Computed values

According to LAK on r2SCAN geometries, a Ga atom (bonded to 4 O; 3.49 Å from the defect) at an O vacancy holding two H (charge 0; as two H on metals; the missing O was bonded to 2 Ga and 1 Zn; nearest metals Ga at 1.7 Å, Ga at 1.9 Å, Zn at 2.0 Å, Zn at 3.8 Å and In at 3.9 Å) in glassy InGaZnO4 (remark: such values missed their lab check; a learned potential made the glass) has a gallium-71 quadrupolar coupling C_Q of 10.8 MHz.